Computed values

Task: estimate the r²SCAN result for SnMgSc4C2 in P-6m2.
Answer: Im ε_inter at ħω = 0.5 eV 54, Im ε_inter at ħω = 0.75 eV 46, Im ε_inter at ħω = 1 eV 24, Im ε_inter at ħω = 1.25 eV 20, Im ε_inter at ħω = 1.5 eV 16 and Im ε_inter at ħω = 2 eV 13

Task: estimate the r²SCAN result for GaZn8Pt6 in R-3.
Answer: Im ε_inter at ħω = 0.5 eV 70, Im ε_inter at ħω = 0.75 eV 55, Im ε_inter at ħω = 1 eV 37, Im ε_inter at ħω = 1.25 eV 25, Im ε_inter at ħω = 1.5 eV 14 and Im ε_inter at ħω = 2 eV 9.1

Task: estimate the r²SCAN result for Pd3MgB in Cc.
Answer: Im ε_inter at ħω = 3 eV 12 and Im ε_inter at ħω = 5 eV 5.6

Q: What does r²SCAN give for Ga2Ag5Mg5 in C2/m?
A: The Im ε_inter at ħω = 3 eV is 8.1 and the Im ε_inter at ħω = 5 eV is 2.2.

Task: estimate the r²SCAN result for Al2Pd2La in I4/mmm.
Answer: Im ε_inter at ħω = 3 eV 6.8 and Im ε_inter at ħω = 5 eV 6.0

Q: What does r²SCAN give for Zn3Ru2La in P6/mmm?
A: The Im ε_inter at ħω = 0.5 eV is 137, the Im ε_inter at ħω = 0.75 eV is 75, the Im ε_inter at ħω = 1 eV is 44, the Im ε_inter at ħω = 1.25 eV is 38, the Im ε_inter at ħω = 1.5 eV is 31 and the Im ε_inter at ħω = 2 eV is 19.

Task: estimate the r²SCAN result for SnAl5Sr2Ba3 in P-6m2.
Answer: Im ε_inter at ħω = 3 eV 15 and Im ε_inter at ħω = 5 eV 4.3

Task: estimate the r2SCAN+rVV10 result for SnY4Te3 in I4/mmm.
Answer: Im ε_inter at ħω = 3 eV 7.1 and Im ε_inter at ħω = 5 eV 7.7

Q: What does r²SCAN give for SnTi3B in P6_3/mmc?
A: The Im ε_inter at ħω = 0.5 eV is 43, the Im ε_inter at ħω = 0.75 eV is 43, the Im ε_inter at ħω = 1 eV is 36, the Im ε_inter at ħω = 1.25 eV is 30, the Im ε_inter at ħω = 1.5 eV is 24 and the Im ε_inter at ħω = 2 eV is 14.

Task: estimate the r²SCAN result for Ga2SrSi2 in P-3m1.
Answer: Im ε_inter at ħω = 3 eV 24 and Im ε_inter at ħω = 5 eV 9.7

Q: What does r²SCAN give for CuPt7 in Fm-3m?
A: The Im ε_inter at ħω = 3 eV is 9.4 and the Im ε_inter at ħω = 5 eV is 4.4.

Task: estimate the r²SCAN result for InRh5Mg4 in P4/mmm.
Answer: Im ε_inter at ħω = 0.5 eV 45, Im ε_inter at ħω = 0.75 eV 24, Im ε_inter at ħω = 1 eV 14, Im ε_inter at ħω = 1.25 eV 12, Im ε_inter at ħω = 1.5 eV 13 and Im ε_inter at ħω = 2 eV 13

Q: What does r2SCAN+rVV10 give for Ca5Ag2Bi5 in C2/m?
A: The Im ε_inter at ħω = 0.5 eV is 3.4, the Im ε_inter at ħω = 0.75 eV is 9.9, the Im ε_inter at ħω = 1 eV is 14, the Im ε_inter at ħω = 1.25 eV is 13, the Im ε_inter at ħω = 1.5 eV is 15 and the Im ε_inter at ħω = 2 eV is 21.

Task: estimate the r2SCAN+rVV10 result for GdLa3O in Pm-3m.
Answer: Im ε_inter at ħω = 3 eV 7.2 and Im ε_inter at ħω = 5 eV 3.0

Q: What does r²SCAN give for Pd5CaSb2 in Immm?
A: The Im ε_inter at ħω = 0.5 eV is 70, the Im ε_inter at ħω = 0.75 eV is 44, the Im ε_inter at ħω = 1 eV is 32, the Im ε_inter at ħω = 1.25 eV is 21, the Im ε_inter at ħω = 1.5 eV is 18 and the Im ε_inter at ħω = 2 eV is 14.

Q: What does r²SCAN give for Sr2Ir3As4 in Fmmm?
A: The Im ε_inter at ħω = 0.5 eV is 6.4, the Im ε_inter at ħω = 0.75 eV is 3.0, the Im ε_inter at ħω = 1 eV is 6.6, the Im ε_inter at ħω = 1.25 eV is 8.3, the Im ε_inter at ħω = 1.5 eV is 8.1 and the Im ε_inter at ħω = 2 eV is 13.